Relaxed structures from a DFT study of N2 adsorbed on Ir(111) precovered with 1.9 (MeCp) per nm²

They can include metastable forms and reference structures, such as a clean host or a free molecule. Learned potentials proposed many of the starting structures, and made any amorphous part.

A slab (C18H21Ir150N2), relaxed in rev-vdW-DF2 with the first 100 atoms held:
191
Lattice="13.643 0 0 -6.8215 11.8152 0 0 0 27.5" pbc="T T F"
Ir 1.364 0.788 6
Ir 4.093 0.788 6
Ir 6.821 0.788 6
Ir 9.55 0.788 6
Ir 12.279 0.788 6
Ir 0 3.151 6
Ir 2.729 3.151 6
Ir 5.457 3.151 6
Ir 8.186 3.151 6
Ir 10.914 3.151 6
Ir -1.364 5.514 6
Ir 1.364 5.514 6
Ir 4.093 5.514 6
Ir 6.822 5.514 6
Ir 9.55 5.514 6
Ir -2.729 7.877 6
Ir 0 7.877 6
Ir 2.729 7.877 6
Ir 5.457 7.877 6
Ir 8.186 7.877 6
Ir -4.093 10.24 6
Ir -1.364 10.24 6
Ir 1.364 10.24 6
Ir 4.093 10.24 6
Ir 6.822 10.24 6
Ir 0 0 8.228
Ir 2.729 0 8.228
Ir 5.457 0 8.228
Ir 8.186 0 8.228
Ir 10.914 0 8.228
Ir -1.364 2.363 8.228
Ir 1.364 2.363 8.228
Ir 4.093 2.363 8.228
Ir 6.822 2.363 8.228
Ir 9.55 2.363 8.228
Ir -2.729 4.726 8.228
Ir 0 4.726 8.228
Ir 2.729 4.726 8.228
Ir 5.457 4.726 8.228
Ir 8.186 4.726 8.228
Ir -4.093 7.089 8.228
Ir -1.364 7.089 8.228
Ir 1.364 7.089 8.228
Ir 4.093 7.089 8.228
Ir 6.821 7.089 8.228
Ir -5.457 9.452 8.228
Ir -2.729 9.452 8.228
Ir 0 9.452 8.228
Ir 2.729 9.452 8.228
Ir 5.457 9.452 8.228
Ir 0 1.575 10.456
Ir 2.729 1.575 10.456
Ir 5.457 1.575 10.456
Ir 8.186 1.575 10.456
Ir 10.914 1.575 10.456
Ir -1.364 3.938 10.456
Ir 1.364 3.938 10.456
Ir 4.093 3.938 10.456
Ir 6.822 3.938 10.456
Ir 9.55 3.938 10.456
Ir -2.729 6.301 10.456
Ir 0 6.301 10.456
Ir 2.729 6.301 10.456
Ir 5.457 6.301 10.456
Ir 8.186 6.301 10.456
Ir -4.093 8.665 10.456
Ir -1.364 8.665 10.456
Ir 1.364 8.665 10.456
Ir 4.093 8.665 10.456
Ir 6.821 8.665 10.456
Ir -5.457 11.027 10.456
Ir -2.729 11.027 10.456
Ir 0 11.027 10.456
Ir 2.729 11.027 10.456
Ir 5.457 11.027 10.456
Ir 1.364 0.788 12.684
Ir 4.093 0.788 12.684
Ir 6.821 0.788 12.684
Ir 9.55 0.788 12.684
Ir 12.279 0.788 12.684
Ir 0 3.151 12.684
Ir 2.729 3.151 12.684
Ir 5.457 3.151 12.684
Ir 8.186 3.151 12.684
Ir 10.914 3.151 12.684
Ir -1.364 5.514 12.684
Ir 1.364 5.514 12.684
Ir 4.093 5.514 12.684
Ir 6.822 5.514 12.684
Ir 9.55 5.514 12.684
Ir -2.729 7.877 12.684
Ir 0 7.877 12.684
Ir 2.729 7.877 12.684
Ir 5.457 7.877 12.684
Ir 8.186 7.877 12.684
Ir -4.093 10.24 12.684
Ir -1.364 10.24 12.684
Ir 1.364 10.24 12.684
Ir 4.093 10.24 12.684
Ir 6.822 10.24 12.684
Ir 5.454 0 14.889
Ir 8.196 0.005 14.894
Ir 10.923 0.014 14.908
Ir 1.368 2.368 14.9
Ir 4.097 2.384 14.909
Ir 6.832 2.367 14.893
Ir 9.556 2.365 14.911
Ir 12.264 2.355 14.908
Ir 0.008 4.723 14.903
Ir 2.733 4.729 14.91
Ir 5.447 4.721 14.905
Ir 8.201 4.725 14.915
Ir 10.901 4.717 14.907
Ir -4.086 7.103 14.906
Ir -1.36 7.087 14.89
Ir 1.382 7.102 14.938
Ir 4.081 7.08 14.905
Ir 6.822 7.096 14.904
Ir -2.742 9.447 14.902
Ir 0.013 9.448 14.91
Ir 2.722 9.445 14.909
Ir 5.465 9.448 14.9
Ir -5.453 9.456 14.908
Ir -6.805 11.813 14.909
Ir -4.106 11.81 14.906
Ir 6.815 3.944 17.047
Ir -1.341 3.955 17.048
Ir 5.48 6.316 17.048
Ir -2.692 11.045 17.041
Ir 2.745 11.018 17.047
Ir 0.009 1.578 17.064
Ir 2.731 1.561 17.053
Ir 5.468 1.561 17.062
Ir 8.158 1.561 17.145
Ir 1.342 3.913 17.148
Ir -2.712 6.316 17.069
Ir -0.044 6.306 17.055
Ir 8.184 6.287 17.052
Ir -1.371 8.655 17.063
Ir 4.11 8.676 17.062
Ir 5.444 11.031 17.051
Ir -0.023 11.051 17.063
Ir 2.733 6.3 17.25
Ir 6.798 8.652 17.163
Ir 10.932 1.558 17.273
Ir 4.117 3.916 17.273
Ir 9.544 3.963 17.276
Ir -4.075 8.646 17.27
Ir 1.355 8.695 17.266
Ir -5.464 11.052 17.271
C 8.627 1.837 19.21
C 1.851 4.151 19.206
C 2.026 5.639 19.246
N 1.375 8.805 19.165
C 7.305 8.942 19.218
C 10.016 1.265 19.257
C 10.992 2.32 19.312
C 8.85 3.325 19.26
C 3.259 3.622 19.257
C 10.258 3.618 19.313
C 4.195 4.712 19.312
C 3.418 5.983 19.308
C 8.7 8.381 19.263
C -3.977 9.445 19.308
C 7.515 10.431 19.264
C -4.723 10.735 19.308
H 1.226 6.266 19.644
H 10.185 0.263 19.659
H 3.465 2.631 19.671
H 8.082 3.984 19.672
H 8.882 7.386 19.675
H -2.981 9.359 19.744
H 6.743 11.085 19.677
H 11.976 2.22 19.768
H 10.685 4.516 19.762
H 5.19 4.649 19.756
H 3.805 6.896 19.763
H -4.299 11.638 19.75
H 6.63 1.722 20.044
H 0.766 2.478 20.049
H 7.512 0.181 20.058
H -0.12 4.026 20.088
H 6.226 7.281 20.09
H 5.321 8.818 20.079
C 7.623 1.268 20.192
C 0.873 3.564 20.203
C 6.318 8.371 20.217
N 1.402 8.871 20.288
H 7.949 1.46 21.232
H 1.221 3.739 21.239
H 6.651 8.573 21.252

A slab (C18H21Ir150N2), relaxed in rev-vdW-DF2 with the first 100 atoms held:
191
Lattice="13.643 0 0 -6.8215 11.8152 0 0 0 27.5" pbc="T T F"
Ir 1.364 0.788 6
Ir 4.093 0.788 6
Ir 6.821 0.788 6
Ir 9.55 0.788 6
Ir 12.279 0.788 6
Ir 0 3.151 6
Ir 2.729 3.151 6
Ir 5.457 3.151 6
Ir 8.186 3.151 6
Ir 10.914 3.151 6
Ir -1.364 5.514 6
Ir 1.364 5.514 6
Ir 4.093 5.514 6
Ir 6.822 5.514 6
Ir 9.55 5.514 6
Ir -2.729 7.877 6
Ir 0 7.877 6
Ir 2.729 7.877 6
Ir 5.457 7.877 6
Ir 8.186 7.877 6
Ir -4.093 10.24 6
Ir -1.364 10.24 6
Ir 1.364 10.24 6
Ir 4.093 10.24 6
Ir 6.822 10.24 6
Ir 0 0 8.228
Ir 2.729 0 8.228
Ir 5.457 0 8.228
Ir 8.186 0 8.228
Ir 10.914 0 8.228
Ir -1.364 2.363 8.228
Ir 1.364 2.363 8.228
Ir 4.093 2.363 8.228
Ir 6.822 2.363 8.228
Ir 9.55 2.363 8.228
Ir -2.729 4.726 8.228
Ir 0 4.726 8.228
Ir 2.729 4.726 8.228
Ir 5.457 4.726 8.228
Ir 8.186 4.726 8.228
Ir -4.093 7.089 8.228
Ir -1.364 7.089 8.228
Ir 1.364 7.089 8.228
Ir 4.093 7.089 8.228
Ir 6.821 7.089 8.228
Ir -5.457 9.452 8.228
Ir -2.729 9.452 8.228
Ir 0 9.452 8.228
Ir 2.729 9.452 8.228
Ir 5.457 9.452 8.228
Ir 0 1.575 10.456
Ir 2.729 1.575 10.456
Ir 5.457 1.575 10.456
Ir 8.186 1.575 10.456
Ir 10.914 1.575 10.456
Ir -1.364 3.938 10.456
Ir 1.364 3.938 10.456
Ir 4.093 3.938 10.456
Ir 6.822 3.938 10.456
Ir 9.55 3.938 10.456
Ir -2.729 6.301 10.456
Ir 0 6.301 10.456
Ir 2.729 6.301 10.456
Ir 5.457 6.301 10.456
Ir 8.186 6.301 10.456
Ir -4.093 8.665 10.456
Ir -1.364 8.665 10.456
Ir 1.364 8.665 10.456
Ir 4.093 8.665 10.456
Ir 6.821 8.665 10.456
Ir -5.457 11.027 10.456
Ir -2.729 11.027 10.456
Ir 0 11.027 10.456
Ir 2.729 11.027 10.456
Ir 5.457 11.027 10.456
Ir 1.364 0.788 12.684
Ir 4.093 0.788 12.684
Ir 6.821 0.788 12.684
Ir 9.55 0.788 12.684
Ir 12.279 0.788 12.684
Ir 0 3.151 12.684
Ir 2.729 3.151 12.684
Ir 5.457 3.151 12.684
Ir 8.186 3.151 12.684
Ir 10.914 3.151 12.684
Ir -1.364 5.514 12.684
Ir 1.364 5.514 12.684
Ir 4.093 5.514 12.684
Ir 6.822 5.514 12.684
Ir 9.55 5.514 12.684
Ir -2.729 7.877 12.684
Ir 0 7.877 12.684
Ir 2.729 7.877 12.684
Ir 5.457 7.877 12.684
Ir 8.186 7.877 12.684
Ir -4.093 10.24 12.684
Ir -1.364 10.24 12.684
Ir 1.364 10.24 12.684
Ir 4.093 10.24 12.684
Ir 6.822 10.24 12.684
Ir 8.187 0.002 14.915
Ir -1.369 2.373 14.918
Ir 1.367 2.364 14.913
Ir 4.088 2.354 14.898
Ir 6.832 2.356 14.913
Ir 9.542 2.352 14.902
Ir -2.707 4.712 14.904
Ir -0.003 4.727 14.908
Ir 2.723 4.721 14.893
Ir 5.45 4.739 14.912
Ir 8.185 4.721 14.881
Ir -4.091 7.094 14.895
Ir -1.345 7.082 14.911
Ir 1.348 7.086 14.913
Ir 4.098 7.081 14.914
Ir 6.808 7.082 14.904
Ir -5.454 9.476 14.902
Ir -2.726 9.474 14.904
Ir 0.001 9.461 14.898
Ir 2.729 9.473 14.916
Ir 5.459 9.453 14.878
Ir -6.808 11.809 14.914
Ir -4.092 11.814 14.912
Ir -1.366 11.802 14.934
Ir 4.081 11.811 14.901
Ir -0.036 1.552 17.037
Ir 5.455 1.617 17.038
Ir 10.925 1.577 17.047
Ir -2.768 6.318 17.044
Ir 2.735 6.311 17.048
Ir -4.094 8.629 17.04
Ir 2.735 1.595 17.135
Ir 1.38 3.945 17.13
Ir 4.085 3.934 17.066
Ir 6.835 3.952 17.067
Ir 9.528 3.962 17.059
Ir 8.202 6.296 17.065
Ir -1.363 8.673 17.06
Ir 1.363 8.65 17.053
Ir 4.107 8.673 17.063
Ir 6.81 8.668 17.058
Ir 5.453 10.998 17.066
Ir 0.007 11.003 17.156
Ir 8.177 1.611 17.263
Ir -1.388 3.924 17.274
Ir -0.008 6.335 17.302
Ir 5.452 6.307 17.282
Ir -5.5 11.013 17.298
Ir -2.725 11.013 17.28
Ir 2.75 10.998 17.31
C 2.718 1.028 19.183
C 0.893 4.206 19.181
N 5.454 6.325 19.185
C 0.532 11.331 19.204
C 1.528 0.127 19.276
C 3.893 0.107 19.266
C 9.683 0.062 19.319
C 7.517 1.005 19.263
C 8.917 1.336 19.298
C -0.485 3.627 19.263
C -1.45 4.691 19.316
C 0.691 5.683 19.282
C -3.385 10.56 19.322
C 1.929 10.778 19.335
C -0.714 5.996 19.363
C -4.882 10.563 19.365
H 4.842 0.444 19.68
H 0.578 0.477 19.689
H 6.744 1.662 19.665
H 9.317 2.255 19.73
H -0.667 2.629 19.665
H 1.469 6.326 19.699
H 1.549 8.682 19.705
H 10.681 0.001 19.759
H 2.738 1.914 19.829
H 1.67 3.768 19.819
H -2.441 4.601 19.768
H -2.818 9.744 19.775
H -2.328 7.335 19.89
H 8.302 8.5 19.856
H -0.221 10.882 19.868
H -0.704 8.059 20.022
H 3.22 9.189 20.041
H 6.935 9.625 20.044
C 2.17 9.506 20.098
C -1.282 7.135 20.169
C 8.024 9.52 20.162
N 5.451 6.343 20.309
H -1.255 6.872 21.243
H -5.371 9.638 21.233
H 1.897 9.662 21.159

A slab (C18H21Ir150N2), relaxed in rev-vdW-DF2 with the first 100 atoms held:
191
Lattice="13.643 0 0 -6.8215 11.8152 0 0 0 27.5" pbc="T T F"
Ir 1.364 0.788 6
Ir 4.093 0.788 6
Ir 6.821 0.788 6
Ir 9.55 0.788 6
Ir 12.279 0.788 6
Ir 0 3.151 6
Ir 2.729 3.151 6
Ir 5.457 3.151 6
Ir 8.186 3.151 6
Ir 10.914 3.151 6
Ir -1.364 5.514 6
Ir 1.364 5.514 6
Ir 4.093 5.514 6
Ir 6.822 5.514 6
Ir 9.55 5.514 6
Ir -2.729 7.877 6
Ir 0 7.877 6
Ir 2.729 7.877 6
Ir 5.457 7.877 6
Ir 8.186 7.877 6
Ir -4.093 10.24 6
Ir -1.364 10.24 6
Ir 1.364 10.24 6
Ir 4.093 10.24 6
Ir 6.822 10.24 6
Ir 0 0 8.228
Ir 2.729 0 8.228
Ir 5.457 0 8.228
Ir 8.186 0 8.228
Ir 10.914 0 8.228
Ir -1.364 2.363 8.228
Ir 1.364 2.363 8.228
Ir 4.093 2.363 8.228
Ir 6.822 2.363 8.228
Ir 9.55 2.363 8.228
Ir -2.729 4.726 8.228
Ir 0 4.726 8.228
Ir 2.729 4.726 8.228
Ir 5.457 4.726 8.228
Ir 8.186 4.726 8.228
Ir -4.093 7.089 8.228
Ir -1.364 7.089 8.228
Ir 1.364 7.089 8.228
Ir 4.093 7.089 8.228
Ir 6.821 7.089 8.228
Ir -5.457 9.452 8.228
Ir -2.729 9.452 8.228
Ir 0 9.452 8.228
Ir 2.729 9.452 8.228
Ir 5.457 9.452 8.228
Ir 0 1.575 10.456
Ir 2.729 1.575 10.456
Ir 5.457 1.575 10.456
Ir 8.186 1.575 10.456
Ir 10.914 1.575 10.456
Ir -1.364 3.938 10.456
Ir 1.364 3.938 10.456
Ir 4.093 3.938 10.456
Ir 6.822 3.938 10.456
Ir 9.55 3.938 10.456
Ir -2.729 6.301 10.456
Ir 0 6.301 10.456
Ir 2.729 6.301 10.456
Ir 5.457 6.301 10.456
Ir 8.186 6.301 10.456
Ir -4.093 8.665 10.456
Ir -1.364 8.665 10.456
Ir 1.364 8.665 10.456
Ir 4.093 8.665 10.456
Ir 6.821 8.665 10.456
Ir -5.457 11.027 10.456
Ir -2.729 11.027 10.456
Ir 0 11.027 10.456
Ir 2.729 11.027 10.456
Ir 5.457 11.027 10.456
Ir 1.364 0.788 12.684
Ir 4.093 0.788 12.684
Ir 6.821 0.788 12.684
Ir 9.55 0.788 12.684
Ir 12.279 0.788 12.684
Ir 0 3.151 12.684
Ir 2.729 3.151 12.684
Ir 5.457 3.151 12.684
Ir 8.186 3.151 12.684
Ir 10.914 3.151 12.684
Ir -1.364 5.514 12.684
Ir 1.364 5.514 12.684
Ir 4.093 5.514 12.684
Ir 6.822 5.514 12.684
Ir 9.55 5.514 12.684
Ir -2.729 7.877 12.684
Ir 0 7.877 12.684
Ir 2.729 7.877 12.684
Ir 5.457 7.877 12.684
Ir 8.186 7.877 12.684
Ir -4.093 10.24 12.684
Ir -1.364 10.24 12.684
Ir 1.364 10.24 12.684
Ir 4.093 10.24 12.684
Ir 6.822 10.24 12.684
Ir 10.899 0 14.917
Ir -1.365 2.375 14.906
Ir 1.367 2.355 14.894
Ir 4.092 2.356 14.894
Ir 6.825 2.374 14.91
Ir 9.552 2.376 14.904
Ir -0.016 4.713 14.91
Ir 2.727 4.729 14.888
Ir 5.468 4.717 14.908
Ir 8.184 4.704 14.939
Ir 10.914 4.721 14.91
Ir -4.086 7.085 14.905
Ir -1.368 7.083 14.901
Ir 1.357 7.106 14.915
Ir 4.089 7.098 14.897
Ir 6.826 7.086 14.891
Ir 0.011 9.443 14.903
Ir 5.453 9.449 14.894
Ir -5.457 9.469 14.905
Ir -2.728 9.469 14.908
Ir 2.723 9.454 14.907
Ir -6.813 11.801 14.917
Ir -4.092 11.811 14.909
Ir -1.372 11.801 14.911
Ir 1.378 11.809 14.907
Ir -0.006 1.581 17.047
Ir 5.474 1.569 17.046
Ir -4.095 8.637 17.047
Ir -0.013 11.037 17.044
Ir 2.728 1.606 17.144
Ir 8.181 1.568 17.059
Ir 10.914 1.56 17.051
Ir 1.381 3.936 17.063
Ir 4.06 3.949 17.064
Ir 0.017 6.307 17.059
Ir 2.733 6.265 17.051
Ir 5.453 6.318 17.065
Ir 8.158 6.34 17.055
Ir 6.808 8.648 17.068
Ir -1.363 8.655 17.06
Ir 5.471 11.034 17.053
Ir -2.719 6.335 17.15
Ir 4.118 8.645 17.15
Ir -1.333 3.933 17.274
Ir 6.79 3.933 17.267
Ir 9.552 3.939 17.253
Ir 1.35 8.641 17.275
Ir -5.486 11.021 17.277
Ir -2.704 11.022 17.27
Ir 2.737 11.047 17.274
C 2.725 1.062 19.209
N 6.694 3.869 19.165
C 9.768 4.87 19.249
C -2.675 5.77 19.209
C 3.635 8.924 19.212
C 1.548 0.125 19.261
C 3.915 0.145 19.255
C -1.98 3.463 19.314
C 10.173 3.494 19.311
C -1.51 4.821 19.259
C 2.24 8.363 19.261
C 1.275 9.428 19.314
C 3.425 10.413 19.259
C -4.823 10.575 19.313
C -3.333 10.588 19.31
C 2.02 10.719 19.313
H 0.595 0.461 19.675
H 4.867 0.499 19.658
H -0.55 5.143 19.671
H 8.827 5.247 19.651
H 2.063 7.365 19.67
H 4.201 11.065 19.667
H -1.425 2.634 19.756
H 9.581 2.698 19.765
H 0.286 9.342 19.765
H -5.388 9.757 19.763
H -2.754 9.784 19.765
H 1.601 11.621 19.761
H 1.829 2.849 20.047
H 3.604 2.856 20.056
H 4.74 7.259 20.056
H -3.554 7.54 20.089
H -1.77 7.541 20.064
H 5.627 8.798 20.056
C 2.719 2.217 20.192
C -2.661 6.909 20.209
C 4.633 8.345 20.197
N 6.641 3.824 20.289
H 2.717 1.837 21.232
H -2.647 6.516 21.244
H 4.303 8.535 21.236

A slab (C18H21Ir150N2), relaxed in rev-vdW-DF2 with the first 100 atoms held:
191
Lattice="13.643 0 0 -6.8215 11.8152 0 0 0 27.5" pbc="T T F"
Ir 1.364 0.788 6
Ir 4.093 0.788 6
Ir 6.821 0.788 6
Ir 9.55 0.788 6
Ir 12.279 0.788 6
Ir 0 3.151 6
Ir 2.729 3.151 6
Ir 5.457 3.151 6
Ir 8.186 3.151 6
Ir 10.914 3.151 6
Ir -1.364 5.514 6
Ir 1.364 5.514 6
Ir 4.093 5.514 6
Ir 6.822 5.514 6
Ir 9.55 5.514 6
Ir -2.729 7.877 6
Ir 0 7.877 6
Ir 2.729 7.877 6
Ir 5.457 7.877 6
Ir 8.186 7.877 6
Ir -4.093 10.24 6
Ir -1.364 10.24 6
Ir 1.364 10.24 6
Ir 4.093 10.24 6
Ir 6.822 10.24 6
Ir 0 0 8.228
Ir 2.729 0 8.228
Ir 5.457 0 8.228
Ir 8.186 0 8.228
Ir 10.914 0 8.228
Ir -1.364 2.363 8.228
Ir 1.364 2.363 8.228
Ir 4.093 2.363 8.228
Ir 6.822 2.363 8.228
Ir 9.55 2.363 8.228
Ir -2.729 4.726 8.228
Ir 0 4.726 8.228
Ir 2.729 4.726 8.228
Ir 5.457 4.726 8.228
Ir 8.186 4.726 8.228
Ir -4.093 7.089 8.228
Ir -1.364 7.089 8.228
Ir 1.364 7.089 8.228
Ir 4.093 7.089 8.228
Ir 6.821 7.089 8.228
Ir -5.457 9.452 8.228
Ir -2.729 9.452 8.228
Ir 0 9.452 8.228
Ir 2.729 9.452 8.228
Ir 5.457 9.452 8.228
Ir 0 1.575 10.456
Ir 2.729 1.575 10.456
Ir 5.457 1.575 10.456
Ir 8.186 1.575 10.456
Ir 10.914 1.575 10.456
Ir -1.364 3.938 10.456
Ir 1.364 3.938 10.456
Ir 4.093 3.938 10.456
Ir 6.822 3.938 10.456
Ir 9.55 3.938 10.456
Ir -2.729 6.301 10.456
Ir 0 6.301 10.456
Ir 2.729 6.301 10.456
Ir 5.457 6.301 10.456
Ir 8.186 6.301 10.456
Ir -4.093 8.665 10.456
Ir -1.364 8.665 10.456
Ir 1.364 8.665 10.456
Ir 4.093 8.665 10.456
Ir 6.821 8.665 10.456
Ir -5.457 11.027 10.456
Ir -2.729 11.027 10.456
Ir 0 11.027 10.456
Ir 2.729 11.027 10.456
Ir 5.457 11.027 10.456
Ir 1.364 0.788 12.684
Ir 4.093 0.788 12.684
Ir 6.821 0.788 12.684
Ir 9.55 0.788 12.684
Ir 12.279 0.788 12.684
Ir 0 3.151 12.684
Ir 2.729 3.151 12.684
Ir 5.457 3.151 12.684
Ir 8.186 3.151 12.684
Ir 10.914 3.151 12.684
Ir -1.364 5.514 12.684
Ir 1.364 5.514 12.684
Ir 4.093 5.514 12.684
Ir 6.822 5.514 12.684
Ir 9.55 5.514 12.684
Ir -2.729 7.877 12.684
Ir 0 7.877 12.684
Ir 2.729 7.877 12.684
Ir 5.457 7.877 12.684
Ir 8.186 7.877 12.684
Ir -4.093 10.24 12.684
Ir -1.364 10.24 12.684
Ir 1.364 10.24 12.684
Ir 4.093 10.24 12.684
Ir 6.822 10.24 12.684
Ir 5.454 0 14.889
Ir 8.195 0.004 14.896
Ir 10.923 0.015 14.911
Ir 1.366 2.375 14.904
Ir 4.091 2.38 14.901
Ir 6.832 2.365 14.893
Ir 9.556 2.364 14.911
Ir 12.266 2.356 14.904
Ir 0.016 4.709 14.921
Ir 2.729 4.723 14.913
Ir 5.45 4.715 14.91
Ir 8.203 4.726 14.914
Ir 10.901 4.717 14.907
Ir -4.09 7.103 14.905
Ir -1.361 7.089 14.887
Ir 1.377 7.098 14.929
Ir 4.089 7.083 14.899
Ir 6.821 7.096 14.902
Ir -2.744 9.447 14.899
Ir 0.014 9.445 14.91
Ir 2.72 9.444 14.91
Ir 5.463 9.448 14.901
Ir -5.455 9.455 14.908
Ir -6.806 11.814 14.912
Ir -4.107 11.811 14.909
Ir 2.728 1.562 17.046
Ir -1.352 3.948 17.049
Ir 6.814 3.946 17.049
Ir -0.045 6.308 17.048
Ir 2.741 11.012 17.048
Ir -2.694 11.05 17.04
Ir -0.001 1.577 17.062
Ir 5.471 1.558 17.055
Ir 8.159 1.557 17.147
Ir -2.718 6.319 17.066
Ir 2.744 6.305 17.143
Ir 5.478 6.315 17.053
Ir 8.187 6.288 17.051
Ir -1.372 8.653 17.062
Ir 4.107 8.665 17.066
Ir -0.022 11.047 17.064
Ir 5.442 11.031 17.053
Ir 6.795 8.652 17.161
Ir 10.929 1.556 17.278
Ir 1.335 3.942 17.304
Ir 4.126 3.93 17.259
Ir 9.543 3.962 17.276
Ir -4.077 8.646 17.272
Ir 1.354 8.681 17.272
Ir -5.466 11.05 17.272
C 8.636 1.833 19.211
C 2.766 5.706 19.198
N 1.356 8.751 19.17
C 7.294 8.938 19.218
C 10.03 1.27 19.261
C 10.997 2.334 19.314
C 8.848 3.322 19.259
C 2.038 3.429 19.319
C 3.526 3.433 19.297
C 10.253 3.627 19.314
C 1.573 4.795 19.329
C 3.957 4.804 19.261
C 8.689 8.376 19.265
C -3.986 9.438 19.31
C 7.508 10.427 19.263
C -4.73 10.729 19.309
H 10.206 0.272 19.669
H 4.109 2.615 19.722
H 8.074 3.975 19.668
H 4.914 5.149 19.655
H -0.062 6.18 19.694
H 8.869 7.379 19.674
H -2.991 9.351 19.748
H 6.735 11.081 19.675
H 11.986 2.242 19.768
H 1.48 2.608 19.774
H 10.67 4.529 19.763
H -4.304 11.63 19.753
H 2.784 6.587 19.853
H 7.529 0.172 20.062
H 6.646 1.712 20.057
H -0.429 4.482 20.075
C 0.363 5.243 20.097
H 6.208 7.278 20.084
H 5.299 8.806 20.059
C 7.639 1.258 20.198
C 6.298 8.368 20.209
N 1.362 8.793 20.295
H 0.652 5.432 21.148
H 7.97 1.45 21.237
H 6.622 8.575 21.247
